RbKMgGeO4 [I-4] by optPBE-vdW → volume 17 Å³/atom